Calculated properties

Within MACE-MPA-0 (machine-learned potential), Al substituting for Sn in Ag2SnSiTe4 [Fmm2] (1 in 4) is found to have a substitution energy of -0.1 eV.
The (100) surface plane of Sn2HgBi2 [#127] (12.9 Å film) was studied in HISS+SOC (remark: doubtful), where its work function equals 4.1 eV.
Within r2SCAN meta-GGA, SrAgZn2In [#44] is found to have an energy of formation of -0.3 eV/atom.
Within PET-OMat-S (machine-learned potential), the (010) surface plane of HfZrCoSi2 [#12] (3.8 Å film) is found to have a surface energy of 2.2 J/m2.
ZrTiAg [#107] was studied in EAM (force field), where its volume equals 20 Å³/atom.
Within r2SCAN meta-GGA, the (101) surface plane of La5YAg4 [#123] (11.0 Å film) is found to have a mean distance to the nearest neighbour of 3.201 Å, a distance between the film's outermost nuclei of 9.685 Å and a shortest distance between two atoms of 3.101 Å.
Within DFT (PBEsol), Ag4GeSb3 [#221] is found to have an energy of formation of 0.2 eV/atom.
Within r2SCAN meta-GGA, Au-site Hg in TiAu2Cu [#123] (1 in 16) is found to have a lattice constant a of 3.017 Å, a lattice constant c of 6.936 Å, a mean distance from the doped site to its 13 nearest neighbours of 2.890 Å and a change in volume per atom of 0.594 %.
A film with its surfaces parallel to the (110) planes of PdCuZnAl (about 11 Å thick) was studied in HSEsol, where its density of states within about 0.2 eV of the Fermi level equals 0.269 states/eV per atom.
Y2Pd6Sb3 [#189] was studied in TM (remark: doubtful: it includes the strain energy of another functional's geometry), where its energy of formation equals -0.7 eV/atom.
Zr-site In in ScZrRh2 [#225] (1 in 8) was studied in r2SCAN meta-GGA (remark: doubtful: the average over energy may be far from the value at the Fermi level itself, and can even change the other way), where its density of states within about 0.4 eV of the Fermi level equals 0.681 states/eV per atom.
MgAs2P2 [#14] was studied in evGW0@r2SCAN, where its onset of strong absorption (10 per μm) equals 2.360 eV, its reflectance at 589 nm equals 32.28 %, its refractive index at 589 nm equals 3.615, its extinction coefficient at 589 nm equals 0.236, its refractive index at 193 nm equals 2.206 and its extinction coefficient at 193 nm equals 2.666.
Mo2WPt12 [#87] was studied in r2SCAN meta-GGA, where its volume equals 15 Å³/atom.
Within RPA@r2SCAN, CuNbO3 [#148] is found to have an energy of formation of -2.0 eV/atom.
Neutral interstitial H in Zr6B2CS3 [#2] (36-atom cell) was studied in DFT (PBEsol), where its density of states within about 0.4 eV of the Fermi level equals 0.329 states/eV per atom.
Ga substituting for Ge (6-fold site) in HfGe2 [C2/c] (1 in 20) was studied in DFT (PBEsol), where its density of states within about 0.4 eV of the Fermi level equals 0.261 states/eV per atom.
Within rev-vdW-DF2, neutral interstitial N in NbZn2Al [#123] (32-atom cell) is found to have a density of states within about 0.4 eV of the Fermi level of 0.298 states/eV per atom.
Pd4CuAl3 [#123] was studied in PET-OMAD-S (machine-learned potential), where its shear modulus (Hill average) equals 37.01 GPa, its Young's modulus (Hill average) equals 103.0 GPa, its elastic constant C11 equals 166.3 GPa, its elastic constant C12 equals 154.8 GPa, its elastic constant C13 equals 149.3 GPa and its elastic constant C33 equals 190.2 GPa.
A neutral As vacancy in CaAsP2 [P-1] (32-atom cell) was studied in HSE06 hybrid DFT, where its calculated widest gap near the Fermi level equals 0.334 eV and its calculated gap between filled and empty levels equals 0.000 eV.
The (110) surface plane of CaYCu2Ga4 [#38] (5.3 Å film) was studied in SevenNet-l3i5 (machine-learned potential), where its surface energy equals 1.0 J/m2.
Within DD-r2SCANH, a neutral Ge vacancy (site 3 of 3) in SrGe2O5 [#2] (48-atom cell) is found to have a calculated gap between filled and empty levels of 4.062 eV, a net spin moment of the cell of 2 μB and a largest spin moment on one atom of 0.789 μB.
MgZn3S2Se2 [Pm] was studied in evGW@r2SCAN, where its calculated band gap equals 3.7 eV.
Ag substituting for Au in Ni2AuSe3 [P-3m1] (1 in 6) was studied in r2SCAN+SOC (remark: doubtful: it includes the strain energy of another functional's geometry), where its substitution energy equals -0.3 eV.
The (10-10) surface of HfMoSi [P-62m] (12.1 Å film) was studied in HSEsol, where its density of states within about 0.2 eV of the Fermi level equals 0.534 states/eV per atom.